- Pd6Si2Ge (P3): revTPSS (remark: doubtful: it includes the strain energy of another functional's geometry) energy per atom referenced to the P-6 atomic arrangement 18.73 meV per atom